{"compound": "gaseous SnCl4(OH2)", "system": "name: aquatetrachlorotin", "method": "G0W0@ωB97X-D3(BJ)//ωB97X-D3(BJ)", "binding energy of occupied level 1 (counted from the highest, with levels of like energy grouped) [eV]": 11.6}
{"compound": "surface reaction Ru(CH2CHCHCH2)(CO)3(ads) → Ru(CO)3(ads) + CH2CHCHCH2(ads) on CO-covered Ru(0001) (7.5 CO per nm²)", "system": "1.59 nm² cell", "method": "r²SCAN+rVV10//rev-vdW-DF2", "remark": "the same calculation in rev-vdW-DF2 missed its lab check on clean surfaces' barriers; the saddle has no imaginary mode on a rigid slab", "activation barrier from the adsorbed reactant [eV]": 1.37, "energy of the transition state relative to the gas-phase reactant [eV]": -2.37}
{"compound": "Ni_W–H_ad complex in free-standing monolayer 2H-WS2", "method": "r²SCAN+rVV10", "remark": "not checked against measurements", "formation energy when neutral (from fcc Ni, H2 gas and bcc W) [eV]": 4.01}
{"compound": "surface reaction CHCHCHCHC(ads) + O(ads) → CCHCHCHC(ads) + OH(ads) on Pt(111)", "method": "harmonic transition-state theory on optB88-vdW//rev-vdW-DF2", "remark": "the same calculation in rev-vdW-DF2 missed its lab check on barriers", "log10 of the forward rate constant in s⁻¹ (200 °C, per site at unit coverages)": 0.4, "log10 of the forward rate constant in s⁻¹ (300 °C, per site at unit coverages)": 2.6, "log10 of the forward rate constant in s⁻¹ (400 °C, per site at unit coverages)": 4.2, "log10 of the backward rate constant in s⁻¹ (300 °C, per site at unit coverages)": -0.8}
{"compound": "C substituting for Si, plus added H, near the SiO2/Si(001) interface in structural model 3", "system": "3.6 Å into the Si from interface 1", "method": "r2SCAN meta-GGA", "remark": "one site in one model; not checked against measurements", "binding energy (positive if bound) relative to a free H atom (charge 0 before and after) [eV]": 2.13, "binding energy (positive if bound) relative to a free H atom (Fermi level at the VBM of Si) [eV]": 2.13, "binding energy (positive if bound) relative to a free H atom (Fermi level at mid-gap of Si) [eV]": 2.13, "binding energy (positive if bound) relative to a free H atom (Fermi level at the CBM of Si) [eV]": 2.28}
{"compound": "Si(100)-(2×1), with one H on each dimer atom", "system": "etch step (*Si)SiBr3 + Br2(g) → *SiBr + SiBr4(g) (Br2 breaking the last Si-Si back bond; once the site has reacted with 2 HBr), 1.18 nm² cell", "method": "r²SCAN+rVV10", "remark": "its k-points omit Γ, so the gap may be too wide; may include the relief of strain in an etched pit", "highest occupied level of the slab (after the step, with any gaseous product gone, relative to vacuum) [eV]": -5.41, "lowest unoccupied level of the slab (after the step, with any gaseous product gone, relative to vacuum) [eV]": -3.56}
{"compound": "(101)-oriented alpha-cristobalite SiO2 with a silanol number of 4.9 OH/nm2 (all single silanols)", "system": "reaction O-Al(NMe2)2* + H2O → O-Al(NMe2)(OH)* + HNMe2 (co-reactant's ligand exchange; following O-H* + Al(NMe2)3 → O-Al(NMe2)2* + HNMe2; the grafted Al is bonded to one O and one OH of the surface), 1.63 nm² cell", "method": "r²SCAN+rVV10", "lower bound on the transition state's imaginary frequency [cm-1]": 275}
{"compound": "amorphous phase of Sc2O3", "system": "one N2 molecule, at one cell's bottleneck, in a ring of 5 Sc and 5 O atoms, centred 1.63 Å from the nearest atom of the undisturbed glass, closest contact N to O 2.22 Å", "method": "r²SCAN+rVV10", "remark": "not checked against measurements; a learned potential made the glass; bonds of the glass change; for the intact gas, which may also react with the glass; a lower path may be missing", "barrier to permeation (highest point of the easiest path through the glass, relative to the free gas) [eV]": 4.59, "barrier to diffusion (highest point of the easiest path through the glass, relative to the lowest site) [eV]": 2.79, "zero-point correction to the barrier to permeation [eV]": 0.06}